Calculated properties

| Compound | Symmetry | System | Functional | Result |
|---|---|---|---|---|
| NbRh | Pmma, orthorhombic | -1% uniaxial strain along [010] | DFT-PBE | DOS within ~0.2 eV of EF 0.995 states/eV per atom; ⟨vF⟩ 4.085 10⁵ m/s |
| Sn2GeSi3N8 | Pm | - | DFT-PBEsol | me* 0.33 m0 |
| RhCoAs | Pnma, orthorhombic | +3.6% uniaxial strain along [010] | DFT (r2SCAN) | DOS within ~0.4 eV of EF 0.629 states/eV per atom; spin polarization around the Fermi energy -46.37 %; maximum atom-resolved spin moment 0.866 μ_B |
| Fe2PtCo9 | P4/mmm, tetragonal | - | MACE-MPA-0 (machine-learned potential) | average volume per atom 11.6 Å³ per atom |
| MgZn7O8 | Pm, monoclinic | - | PBE0@PBE | computed energy band gap 3.48 eV |
| In2O | Pn-3m | at 2 GPa | PET-OMat-S (machine-learned potential) | lowest optical-branch frequency at the BZ center (negative for an imaginary mode) -89.08 1/cm |
| Ta3VO10 | Pm, monoclinic | - | DFT-PBE | average volume per atom 13.7 Å³ per atom |
| wurtzite CdSe | P63mc, hexagonal | -1.6% biaxial strain in the (0001) plane | PW91 | total energy per atom referenced to zero strain 3.342 meV per atom; mean biaxial stress (tension positive) -1.204 GPa |